Calculated properties

At the PBEsol+DMFT level, Al$_{Co}$ (8-fold site) in hexagonal cobalt silicide Co$_{5}$Si$_{3}$ (space group No. 193) (1/20 substitution) shows a largest local d moment surviving at long times in the paramagnet of 0.379 Bohr magnetons and a largest instantaneous d-shell moment m$_{inst}$ of 1.390 Bohr magnetons.

At the PBEsol+DMFT level, Vac$_{Ru}$ (q = 0) in tetragonal vanadium ruthenium germanide VRu$_{4}$Ge$_{3}$ (space group No. 139) (cell size N$_{atoms}$ = 32) shows a largest local d moment surviving at long times in the paramagnet of 0.616 Bohr magnetons and a largest instantaneous d-shell moment m$_{inst}$ of 1.816 Bohr magnetons.

At the PBEsol+DMFT level, Co$_{Pt}$ in cubic Pt-Cu compound PtCu$_{3}$ (space group No. 221) (1/8 substitution) shows a largest local d moment surviving at long times in the paramagnet of 1.701 Bohr magnetons and a largest instantaneous d-shell moment m$_{inst}$ of 1.868 Bohr magnetons.

According to PBEsol+DMFT, V$_{Mg}$ (q = 0) in hexagonal Mg-Fe compound MgFe$_{2}$ (space group No. 194) (cell size N$_{atoms}$ = 36) has a largest local d moment surviving at long times in the paramagnet of 1.938 Bohr magnetons and a largest instantaneous d-shell moment m$_{inst}$ of 2.412 Bohr magnetons.